According to hybrid DFT (HSE06), the tetragonal Ti₃AuAl₂(110) surface [P4/mmm] (4.0 Å film) has a density of states N(E) averaged over approximately E_F ± 0.2 eV of 0.942 states/eV per atom.

At the DFT (PBEsol) level, a Rh_Mg center in zincblende MgSe (1 in 27) shows a total spin moment per cell of 3 μ_B and a largest local magnetic moment (spin contribution) of 1.512 μ_B.

According to optB88-vdW, tetragonal CaY₅Ru₄ [P4/mmm] (remark: doubtful: it includes the strain energy of another functional's geometry) has a heat of formation of -0.34 eV atom⁻¹.

According to DFT (r2SCAN), HfRhCuAl [F-43m] has a calculated bandgap energy of 0.00 eV.

According to rVV10, monoclinic ordered GaTe₀.₅S₀.₅ [C2/m] has a bulk modulus of 28 GPa.

According to hybrid DFT (HSE06), a two-dimensional structure of ZnBi₂F₁₂ has a calculated max. energy gap near E_F of 4.744 eV and a calculated energy of the lowest unoccupied state relative to the highest occupied state of 4.744 eV.

According to DFT (r2SCAN), a Cu_Ge center in scheelite HfGeO₄ (1 in 4) has a total spin moment per cell of 1 μ_B and a largest local magnetic moment (spin contribution) of 0.423 μ_B.

At the hybrid DFT (HSE06) level, an In_Tl center in rhombohedral LiTl₂TiCl₆ [R3̄] (1 in 8) shows a total spin moment per cell of 4 μ_B and a largest local magnetic moment (spin contribution) of 0.896 μ_B.